Computed values

MgPt4CuGa2 (R-3m); r2SCAN; colour parameter L*: 75; a* (CIELAB colour): 1; CIELAB b*: 5; CIE 1976 a,b chroma: 5
La2Pt3 (Fdd2); r2SCAN; colour parameter L*: 77; a* (CIELAB colour): 0.00; CIELAB b*: -1; CIE 1976 a,b chroma: 1
Ca4Au3In (Pmm2); r2SCAN; colour parameter L*: 80; a* (CIELAB colour): 3; CIELAB b*: 14; CIE 1976 a,b chroma: 15
PdAuZn5 (P4/mmm); r2SCAN; colour parameter L*: 89; a* (CIELAB colour): -1; CIELAB b*: 7; CIE 1976 a,b chroma: 7